Formula & Space group & Functional & Result \\
\hline
monoclinic DyYO$_{3}$ & No. 5 & DFT-r2SCAN & modulus of elasticity in shear 67 GPa; tensile modulus 175 GPa \\
orthorhombic Sc$_{4}$P$_{3}$Se & No. 65 & anisotropic Eliashberg theory in r²SCAN & anisotropic Eliashberg T$_{c}$ (r2SCAN, with any spin-orbit correction) 0.0 K \\